DFT results

Compound  Symmetry  Case  Method  Remark  Result
monoclinic ZrMoTe₄  P2₁/m, no. 11  neutral vacancy on the tellurium sublattice (site 1 of 4), 24-atom host supercell, chemical potentials taken from the elemental phases  r²SCAN+rVV10  -  defect formation energy 3.34 eV
SnPtTeSSe₂  -  two-dimensional (2D) nanosheet  DFT-HSE06  doubtful  IP 5.87 eV
orthorhombic MgZnO₂  Pmn2₁, no. 31  (100)-oriented surface, 8.3 Å thick layer  PET-OMAD-S (machine-learned potential)  -  surface energy 1.25 J/m²
orthorhombic Al₂Cu  Pmmm, no. 47  neutral vacancy on the aluminum sublattice (next to 8 Al and 4 Cu), 36-atom cell, Al-rich growth conditions  DFT-PBEsol  -  defect formation energy 0.74 eV
rhombohedral Mg₃ZnO₄  R3̄m, no. 166  neutral antisite zinc on the magnesium sublattice (site 2 of 2), 32-atom host supercell, chemical potentials taken from the elemental phases  AM05  doubtful: it includes the strain energy of another functional's geometry  defect formation energy 2.60 eV
orthorhombic Ba₂LaCu₂TlO₇  Pmm2, no. 25  neutral vacancy on the copper sublattice, cell size N_atoms = 26  DFT-r2SCAN  -  N(E) within ~0.4 eV of EF 0.288 states/eV per atom
rhombohedral Hg₂Zn₂Se₂TeS  R3m, no. 160  (112̄0)-oriented surface, 10.7 Å thick layer  DFT-PBE  -  surface energy 0.06 J/m²
monoclinic Ag₃Cu₃Sn₂  Pm, no. 6  -  DFT-PBEsol  -  N(E) within ~0.4 eV of EF 0.263 states/eV per atom
BiSb3S2Te4  Cm  -  DFT-HSE06  -  theoretical largest energy gap near the Fermi level 0.697 eV; theoretical HOMO-LUMO gap 0.697 eV
orthorhombic VCrO₂Cl₂  Pmm2, no. 25  two-dimensional (2D) nanosheet, 3-layer stack  LDA+U  -  largest atomic spin magnetic moment 2.945 μ_B
monoclinic BiSb₃Se₆  Cm, no. 8  two-dimensional (2D) nanosheet, 2-layer stack  HSE06@PBE  -  conduction band minimum below the vacuum level 4.80 eV
trigonal HfTiN₂  P3̄m1, no. 164  -  optB88-vdW  -  N(E) within ~0.4 eV of EF 0.411 states/eV per atom
monoclinic Pt₂SSe₂Te  Pm, no. 6  -  PBE+D3(BJ)  -  lattice parameter along the a axis 4.926 Å; b 3.792 Å; c 6.561 Å
trigonal CsKBr₂  P3̄m1, no. 164  (112̄0)-oriented surface, 4.7 Å thick layer  PBE+D3(BJ)  -  conduction band minimum below the vacuum level 1.78 eV
tetragonal Zr₂GeSiO₈  I4̄, no. 82  substitutional yttrium on the zirconium site (site 1 of 2), on 1 of 4 sublattice sites  DFT-PBE  -  total spin magnetic moment of the cell 0.999 μ_B; largest atomic spin magnetic moment 0.074 μ_B
tetragonal HfZrN₂  P4/mmm, no. 123  (110)-oriented surface, 4.6 Å thick layer  DFT-PBE  -  avg. NN distance rNN 2.219 Å; vertical distance between the film's topmost and bottommost nuclei 2.378 Å; shortest interatomic distance d_min 2.181 Å